Calculated properties

compound; space group; theory; result
orthorhombic RuIr3Cu2B3; No. 38; r2SCAN meta-GGA; "PDOS(E_F) of ruthenium 4d orbitals per eV per atom of Ru 1.12; PDOS(E_F) of iridium 5d orbitals per eV per atom of Ir 0.59; PDOS(E_F) of copper 3d orbitals per eV per atom of Cu 0.15; PDOS(E_F) of boron 2p orbitals per eV per atom of B 0.10"
YPd3; I4/mmm; r2SCAN meta-GGA; "PDOS(E_F) of yttrium 4d orbitals per eV per atom of Y 0.58; PDOS(E_F) of palladium 4d orbitals per eV per atom of Pd 0.18"
tetragonal Mg2ZrNi; No. 99; r2SCAN meta-GGA; "PDOS(E_F) of zirconium 4d orbitals per eV per atom of Zr 1.12; PDOS(E_F) of nickel 3d orbitals per eV per atom of Ni 0.59"
Sr2ZnSbO6; P21/c; r2SCAN meta-GGA; "PDOS(E_F) of strontium 4d orbitals per eV per atom of Sr 0.038; PDOS(E_F) of zinc 3d orbitals per eV per atom of Zn 0.32; PDOS(E_F) of antimony 5s orbitals per eV per atom of Sb 0.002; PDOS(E_F) of antimony 5p orbitals per eV per atom of Sb 0.012; PDOS(E_F) of oxygen 2p orbitals per eV per atom of O 0.80"
cubic Gd2MgTl; No. 225; r2SCAN meta-GGA; "PDOS(E_F) of gadolinium 5d orbitals per eV per atom of Gd 0.24; PDOS(E_F) of gadolinium 4f orbitals per eV per atom of Gd 0.008; PDOS(E_F) of thallium 6s orbitals per eV per atom of Tl 0.018; PDOS(E_F) of thallium 6p orbitals per eV per atom of Tl 0.076"
Sc3HfCo8; R3m; r2SCAN meta-GGA; "PDOS(E_F) of scandium 3d orbitals per eV per atom of Sc 0.47; PDOS(E_F) of hafnium 5d orbitals per eV per atom of Hf 0.65; PDOS(E_F) of cobalt 3d orbitals per eV per atom of Co 0.98"
monoclinic Rh5B2; No. 15; r2SCAN meta-GGA; "PDOS(E_F) of rhodium 4d orbitals per eV per atom of Rh 1.28; PDOS(E_F) of boron 2p orbitals per eV per atom of B 0.095"
Fe4ZnGe; C2/m; r2SCAN meta-GGA; "PDOS(E_F) of iron 3d orbitals per eV per atom of Fe 0.28; PDOS(E_F) of zinc 3d orbitals per eV per atom of Zn 0.010; PDOS(E_F) of germanium 4s orbitals per eV per atom of Ge 0.042; PDOS(E_F) of germanium 4p orbitals per eV per atom of Ge 0.24"
trigonal Sr2RhC2; No. 164; r2SCAN meta-GGA; "PDOS(E_F) of strontium 4d orbitals per eV per atom of Sr 0.75; PDOS(E_F) of rhodium 4d orbitals per eV per atom of Rh 0.27; PDOS(E_F) of carbon 2p orbitals per eV per atom of C 0.20"
orthorhombic Ca3Pt3CuAs4; No. 47; r2SCAN meta-GGA; "PDOS(E_F) of calcium 3d orbitals per eV per atom of Ca 0.16; PDOS(E_F) of platinum 5d orbitals per eV per atom of Pt 0.19; PDOS(E_F) of copper 3d orbitals per eV per atom of Cu 0.099; PDOS(E_F) of arsenic 4s orbitals per eV per atom of As 0.018; PDOS(E_F) of arsenic 4p orbitals per eV per atom of As 0.26"
cubic Ca3AuN; No. 221; r2SCAN meta-GGA; "PDOS(E_F) of calcium 3d orbitals per eV per atom of Ca 0.35; PDOS(E_F) of gold 5d orbitals per eV per atom of Au 0.025; PDOS(E_F) of nitrogen 2p orbitals per eV per atom of N 0.15"
orthorhombic SrMg4Ir; No. 51; r2SCAN meta-GGA; "PDOS(E_F) of strontium 4d orbitals per eV per atom of Sr 0.78; PDOS(E_F) of iridium 5d orbitals per eV per atom of Ir 0.40"
tetragonal SrAgSb2; No. 129; r²SCAN+rVV10; "PDOS(E_F) of strontium 4d orbitals per eV per atom of Sr 0.38; PDOS(E_F) of silver 4d orbitals per eV per atom of Ag 0.16; PDOS(E_F) of antimony 5s orbitals per eV per atom of Sb 0.025; PDOS(E_F) of antimony 5p orbitals per eV per atom of Sb 0.79"
cubic NiRuZnAl; No. 216; r2SCAN meta-GGA; "PDOS(E_F) of nickel 3d orbitals per eV per atom of Ni 0.38; PDOS(E_F) of ruthenium 4d orbitals per eV per atom of Ru 0.70; PDOS(E_F) of zinc 3d orbitals per eV per atom of Zn 0.019; PDOS(E_F) of aluminum 3p orbitals per eV per atom of Al 0.13"
tetragonal Fe5Ir4; No. 139; r2SCAN meta-GGA; "PDOS(E_F) of iron 3d orbitals per eV per atom of Fe 0.60; PDOS(E_F) of iridium 5d orbitals per eV per atom of Ir 0.77"
monoclinic MoHS; No. 11; r²SCAN+rVV10; "PDOS(E_F) of molybdenum 4d orbitals per eV per atom of Mo 0.74; PDOS(E_F) of hydrogen 1s orbitals per eV per atom of H 0.019; PDOS(E_F) of sulfur 3p orbitals per eV per atom of S 0.13"